Simulation summary

At the DD-PBE0 on HSE06 geometries level, a vacant O site adjacent to a C-for-O substitution in monoclinic zirconium(IV) oxide (charge -1, spin 1/2, on the O site with 4 Zr at a mean 2.21 Å and the O site with 3 Zr at a mean 2.09 Å, about C1 symmetry, nucleus: Zr with 5 O at 2.11 to 2.20 Å and 1 C at 2.12 Å, 4.15 Å from the atom with the most spin) (remark: hardly checked against measurements for such a metal; the orbital term is left out, and may be large; the isotropic part lacks core polarization) shows an anisotropic component (A∥ − A_iso)/2 of the ⁹¹Zr hyperfine tensor of -5.25 MHz.